Calculated properties

formula & functional & distance to the nearest Pt atom (at the step's foot) [Å] & Bader charge (at the step's foot) [e] & magnitude of its Hirshfeld spin moment (at the step's foot) [μB] \\
\hline
single Mn atom adsorbed at the B step edge (triangular microfacet) of Pt(111) & DFT-PBEsol & 2.49 & 0.87 & 4.18 \\